When rhombohedral Sb (R-3m) (+1.5% biaxial strain in the (10-10) plane) is calculated with HSE06, the lowest optical phonon at the zone centre (negative if imaginary) is 125.8 cm⁻¹.
We ran MACE-MPA-0 (machine-learned potential) on CuGaSnTe4 (I-4) (on the lattice of CuAlSnTe4) and found that its lowest optical phonon at the zone centre (negative if imaginary) is 52.87 cm⁻¹.
When ordered Zr0.5Ti0.5Te2 (P2/m) (-3% uniaxial strain along [001]) is calculated with BEEF-vdW, the lowest optical phonon at the zone centre (negative if imaginary) is 67.67 cm⁻¹.
We ran HSE06 on La6LuScO2 (Fm-3m) (-1% biaxial strain in the (001) plane) and found that its lowest optical phonon at the zone centre (negative if imaginary) is 45.45 cm⁻¹.
We ran r2SCAN on Pd3Al (Pm-3m) and found that its lowest optical phonon at the zone centre (negative if imaginary) is 123.2 cm⁻¹.
When InHCl (Immm) (on the lattice of InHBr) is calculated with PBEsol (remark: doubtful), the lowest optical phonon at the zone centre (negative if imaginary) is -77.63 cm⁻¹.
When Au2Te2S (C2/m) is calculated with PBEsol, the lowest optical phonon at the zone centre (negative if imaginary) is 16.65 cm⁻¹.
When Ag2HgSnS3Se (Cm) is calculated with r2SCAN, the lowest optical phonon at the zone centre (negative if imaginary) is 19.86 cm⁻¹.
When TaCo2Ni (P4/mmm) is calculated with r2SCAN, the lowest optical phonon at the zone centre (negative if imaginary) is 163.1 cm⁻¹.
We ran HSE06 on BaRh2Cu (R-3m) and found that its lowest optical phonon at the zone centre (negative if imaginary) is 43.04 cm⁻¹.
When BaCd2O3 (Immm) is calculated with PBEsol, the lowest optical phonon at the zone centre (negative if imaginary) is -161.7 cm⁻¹.
We ran r2SCAN on Sn5Ge4Si3 (P3m1) and found that its lowest optical phonon at the zone centre (negative if imaginary) is 29.78 cm⁻¹.
We ran BEEF-vdW on La2IrTe (R-3m) and found that its lowest optical phonon at the zone centre (negative if imaginary) is 73.70 cm⁻¹.
We ran HSE06 on KGaTe2 (I4/mcm) and found that its lowest optical phonon at the zone centre (negative if imaginary) is 59.30 cm⁻¹.
We ran GFN1-xTB (tight binding) on Al4PAs2Sb (I-42m) (+1% uniaxial strain along [100]) and found that its lowest optical phonon at the zone centre (negative if imaginary) is 44.43 cm⁻¹.
We ran PBEsol on CuAu-ordered Ga0.5Al0.5N (at 8 GPa) and found that its lowest optical phonon at the zone centre (negative if imaginary) is 252.8 cm⁻¹, its mean lattice thermal conductivity at 300 K is 166.6 W/(m K), its lattice thermal conductivity across the c axis at 300 K is 182.1 W/(m K), its lattice thermal conductivity along the c axis at 300 K is 135.6 W/(m K) and its mean lattice thermal conductivity at 300 K with a single isotope of each element is 181.5 W/(m K).
When BaPdSiGe2 (I4mm) (+3% biaxial strain in the (100) plane) is calculated with MACE-MPA-0 (machine-learned potential), the lowest optical phonon at the zone centre (negative if imaginary) is 78.87 cm⁻¹.
We ran PBEsol on Mg4ZnS2Se3 (Imm2) (+0.75% biaxial strain in the (001) plane) and found that its lowest optical phonon at the zone centre (negative if imaginary) is 50.52 cm⁻¹, its mean electronic relative permittivity is 4.923 and its long-wavelength refractive index (mean over directions) is 2.219.
When B20 RuGe (P213) (-0.5% uniaxial strain along [110]) is calculated with SevenNet-0 (machine-learned potential), the lowest optical phonon at the zone centre (negative if imaginary) is 65.26 cm⁻¹.
We ran SevenNet-0 (machine-learned potential) on GaAl3N3As (Cm) (at 4 GPa) and found that its lowest optical phonon at the zone centre (negative if imaginary) is 91.46 cm⁻¹.
When ZrNbP2 (R3m) is calculated with PBEsol, the lowest optical phonon at the zone centre (negative if imaginary) is 174.3 cm⁻¹, the resistivity from phonons at 300 K (in the basal plane) is 41.55 μΩ cm, the resistivity from phonons at 300 K (along c) is 32.97 μΩ cm, the electron-phonon coupling constant λ is 0.591 and the electrons' mean free path at 300 K is 3.651 nm.
We ran r2SCAN on Ca2AgMg (Amm2) and found that its lowest optical phonon at the zone centre (negative if imaginary) is 84.37 cm⁻¹.
We ran r2SCAN on Ta2Al3Sn (Fmmm) and found that its lowest optical phonon at the zone centre (negative if imaginary) is 49.57 cm⁻¹.
When La2InFeO6 (R-3) is calculated with HSE06 (remark: not the ground state), the lowest optical phonon at the zone centre (negative if imaginary) is 16.14 cm⁻¹.
When HfCoNiSi3 (R3m) (-0.5% biaxial strain in the (0001) plane) is calculated with PBEsol, the lowest optical phonon at the zone centre (negative if imaginary) is 115.2 cm⁻¹.
We ran PET-OMAD-S (machine-learned potential) on LaTeF (P4/nmm) and found that its lowest optical phonon at the zone centre (negative if imaginary) is 77.19 cm⁻¹.
When ordered CdSe0.5Te0.5 (R3m) is calculated with r2SCAN, the lowest optical phonon at the zone centre (negative if imaginary) is 24.26 cm⁻¹.
We ran PBEsol on Be3HgTe4 (P-43m) (-3% biaxial strain in the (110) plane) and found that its lowest optical phonon at the zone centre (negative if imaginary) is 47.95 cm⁻¹.
When K2SeI4 (I4/mmm) is calculated with PBEsol, the lowest optical phonon at the zone centre (negative if imaginary) is 28.95 cm⁻¹, the mean electronic relative permittivity is 4.591 and the long-wavelength refractive index (mean over directions) is 2.143.
When CrMn2Pd (Fm-3m) is calculated with PBEsol (remark: doubtful), the lowest optical phonon at the zone centre (negative if imaginary) is 183.0 cm⁻¹.
We ran SevenNet-0 (machine-learned potential) on WZnAl2 (I-4m2) and found that its lowest optical phonon at the zone centre (negative if imaginary) is 95.49 cm⁻¹.
When ordered Sc0.5In0.5N (P3m1) (at 4 GPa) is calculated with PBEsol, the lowest optical phonon at the zone centre (negative if imaginary) is 122.7 cm⁻¹, the mean lattice thermal conductivity at 300 K is 54.72 W/(m K), the lattice thermal conductivity across the c axis at 300 K is 61.51 W/(m K), the lattice thermal conductivity along the c axis at 300 K is 41.15 W/(m K) and the mean lattice thermal conductivity at 300 K with a single isotope of each element is 54.96 W/(m K).